Calculated properties

crystal; symmetry; method; longitudinal wave speed c_L in a polycrystal [km/s]; S-wave velocity of the polycrystalline material [km/s]; Debye temperature from elastic constants [K]
BaSrHgSi; F-43m, #216; BEEF-vdW; 3.158; 1.875; 193.3